Computed values

[LDA] AgAlS4Si (I-4), (001) in-plane biaxial strain of +1%: average volume per atom = 21 A^3/atom
[PBEsol] AsCaClO2 (P21/m): average volume per atom = 18 A^3/atom